First-principles data

crystal, method, remark, 300 K thermopower [uV/K]
non-crystalline Ta76Ti24, r2SCAN, a learned potential made the glass; some cells are partly ordered; not converged, 3.6
amorphous Zr67B19La14, r2SCAN, a learned potential made the glass; not converged, 1.2
amorphous W51Y20Zr17Al12, r2SCAN, a learned potential made the glass; not converged, 2.2
non-crystalline Ta56Au35Ti9, r2SCAN, a learned potential made the glass; some cells are partly ordered; not converged, 1.9